With r²SCAN, we obtain for Mo5Al (space group C2/m, #12) an imaginary part of the interband dielectric function at 3 eV of 26 and an imaginary part of the interband dielectric function at 5 eV of 16.

With r²SCAN, we obtain for La2Ag4ZnAl3 (space group P-4m2, #115) an imaginary part of the interband dielectric function at 0.5 eV of 85, an imaginary part of the interband dielectric function at 0.75 eV of 43, an imaginary part of the interband dielectric function at 1 eV of 29, an imaginary part of the interband dielectric function at 1.25 eV of 20, an imaginary part of the interband dielectric function at 1.5 eV of 16 and an imaginary part of the interband dielectric function at 2 eV of 15.

With r²SCAN, we obtain for TaNi2 (space group I4/mmm) an imaginary part of the interband dielectric function at 0.5 eV of 4.7, an imaginary part of the interband dielectric function at 0.75 eV of 17, an imaginary part of the interband dielectric function at 1 eV of 11, an imaginary part of the interband dielectric function at 1.25 eV of 11, an imaginary part of the interband dielectric function at 1.5 eV of 14 and an imaginary part of the interband dielectric function at 2 eV of 21.

Calculations on TiNbIn (space group C2/m, #12) with r²SCAN yield an imaginary part of the interband dielectric function at 0.5 eV of 78, an imaginary part of the interband dielectric function at 0.75 eV of 50, an imaginary part of the interband dielectric function at 1 eV of 34, an imaginary part of the interband dielectric function at 1.25 eV of 29, an imaginary part of the interband dielectric function at 1.5 eV of 24 and an imaginary part of the interband dielectric function at 2 eV of 22.

Calculations on La2Ir3PdAs4 (space group P-4m2, #115) with r²SCAN yield an imaginary part of the interband dielectric function at 3 eV of 11 and an imaginary part of the interband dielectric function at 5 eV of 9.4.

With r²SCAN, we obtain for Sr3Pd6PtB2 (space group R-3m) an imaginary part of the interband dielectric function at 3 eV of 8.7 and an imaginary part of the interband dielectric function at 5 eV of 5.8.

With r²SCAN, we obtain for ZrFeNiAl (space group F-43m, #216) an imaginary part of the interband dielectric function at 3 eV of 14 and an imaginary part of the interband dielectric function at 5 eV of 12.

Calculations on CaLa2CBi (space group P4/mmm) with r2SCAN+rVV10 yield an imaginary part of the interband dielectric function at 3 eV of 11 and an imaginary part of the interband dielectric function at 5 eV of 7.1.

Calculations on Sr3Rh3Cu8 (space group Immm, #71) with r²SCAN yield an imaginary part of the interband dielectric function at 3 eV of 9.6 and an imaginary part of the interband dielectric function at 5 eV of 4.1.

With r²SCAN, we obtain for La10Si8N3 (space group P-62m) an imaginary part of the interband dielectric function at 0.5 eV of 26, an imaginary part of the interband dielectric function at 0.75 eV of 15, an imaginary part of the interband dielectric function at 1 eV of 9.8, an imaginary part of the interband dielectric function at 1.25 eV of 13, an imaginary part of the interband dielectric function at 1.5 eV of 16 and an imaginary part of the interband dielectric function at 2 eV of 15.

Calculations on Zr6GeP2 (space group P-62m, #189) with r²SCAN yield an imaginary part of the interband dielectric function at 3 eV of 8.6 and an imaginary part of the interband dielectric function at 5 eV of 8.8.

With r2SCAN+rVV10, we obtain for LaSn2Sb (space group P4/mmm, #123) an imaginary part of the interband dielectric function at 3 eV of 13 and an imaginary part of the interband dielectric function at 5 eV of 5.5.